DFT results

We ran TM on rock-salt calcia (-2.4% [110] uniaxial strain) and found that its strain energy per atom is 5.461 meV atom⁻¹ and its applied uniaxial stress (σ > 0 for tension) is -4.880 GPa.
We ran MS1 on the Co-Pt-Al compound CoPt₃Al₁₂ [#123] (-1.5% (001) biaxial strain) (remark: doubtful) and found that its strain energy per atom is 5.975 meV atom⁻¹.
When open-framework Si (Si24) [Cmcm] (+3.38% shear strain between [010] and [100]) is calculated with r2SCAN meta-GGA, the strain energy per atom is 4.144 meV atom⁻¹ and the shear stress σs is 1.813 GPa.
When 2H delafossite copper(I) aluminate ((101̄0)-plane biaxial strain: +1.5%, cell clamped out of plane) is calculated with rigid-ion Morse (force field), the strain energy per atom is 7.565 meV atom⁻¹ and the avg. in-plane stress (+ = tension) is 7.827 GPa.
When NaBaTiBiO6 [F-43m] (+1% biaxial strain in the (001) plane) is calculated with DFT-LDA, the strain energy per atom is 2.585 meV atom⁻¹ and the avg. in-plane stress (+ = tension) is 3.412 GPa.
When the Cu-Mo compound Cu₃Mo₁₃ [#38] (under +1.5% shear between [100] and [001]) is calculated with EAM (force field), the strain energy per atom is 1.084 meV atom⁻¹ and the shear stress σs is 1.516 GPa.
When Hg₄ZnSe₂Te₃ [#119] ((001)-plane biaxial strain: +1%, cell clamped out of plane) is calculated with SOGGA, the strain energy per atom is 1.836 meV atom⁻¹ and the avg. in-plane stress (+ = tension) is 0.985 GPa.
When the Fe-Ti-Ga compound FeTi₂Ga₂ [#127] (-3% (001) biaxial strain) is calculated with PET-OMat-S (machine-learned potential), the strain energy per atom is 15.15 meV atom⁻¹ and the avg. in-plane stress (+ = tension) is -6.668 GPa.
When IrRbSbO₆ [#149] (under +3.6% shear between [112̄0] and [0001]) is calculated with SevenNet-0 (machine-learned potential), the strain energy per atom is 0.863 meV atom⁻¹ and the shear stress σs is 0.425 GPa.
When the magnesium zinc oxide Mg₄Zn₃O₇ [#166] (-3% (0001) biaxial strain) is calculated with rigid-ion Morse (force field), the strain energy per atom is 20.72 meV atom⁻¹ and the avg. in-plane stress (+ = tension) is -12.49 GPa.
When magnesium phosphide [#12] (-0.8% (001) biaxial strain) is calculated with SevenNet-0 (machine-learned potential), the strain energy per atom is 0.932 meV atom⁻¹ and the avg. in-plane stress (+ = tension) is -0.932 GPa.
We ran EAM (force field) on the Co-Pd-Ni compound Co₂Pd₆Ni [#69] (-0.75% (001) biaxial strain) and found that its strain energy per atom is 0.840 meV atom⁻¹ and its avg. in-plane stress (+ = tension) is -1.336 GPa.
When the Mo-Pd compound MoPd₇ [#139] (-1.5% (100) biaxial strain) is calculated with PET-MAD-S 1.6 (machine-learned potential), the strain energy per atom is 4.697 meV atom⁻¹ and the avg. in-plane stress (+ = tension) is -3.491 GPa.
We ran MACE-MPA-0 (machine-learned potential) on A15 Mo3Al [Pm-3n] (+1% uniaxial strain along [111]) and found that its strain energy per atom is 1.041 meV atom⁻¹ and its applied uniaxial stress (σ > 0 for tension) is 2.156 GPa.
We ran MACE-MPA-0+D3(BJ) (machine-learned potential) on SnMg₂SiN₄ [#82] (-4.5% (001) biaxial strain) and found that its strain energy per atom is 25.77 meV atom⁻¹ and its avg. in-plane stress (+ = tension) is -7.858 GPa.
When the barium calcium titanium oxide BaCaTi₂O₆ [#25] (-2.4% (100) biaxial strain) is calculated with rigid-ion Morse (force field) (remark: doubtful), the strain energy per atom is 11.86 meV atom⁻¹ and the avg. in-plane stress (+ = tension) is -6.787 GPa.